At the rev-vdW-DF2 level, the CH3OH adsorbate on Ir(111) with an existing adlayer of 1.9 C5H4Me per nm² (1.61 nm² cell) shows an intra-adsorbate C–H bond length of 1.10 Å, an intra-adsorbate C–O bond length of 1.43 Å and an intra-adsorbate O–H bond length of 0.99 Å.